First-principles data

[PBE0-D3(BJ)] gaseous [InH2Cl]2: electric dipole moment = 0.01 D, highest occupied molecular orbital eigenvalue, ε_HOMO = -8.32 eV, calculated E_gap (HOMO-LUMO) = 7.03 eV, zero-point vibrational energy (ZPVE) = 73.6 kJ/mol, S° at T = 298 K = 389 J/(mol K), harmonic frequency of the strongest IR band = 1900 cm^-1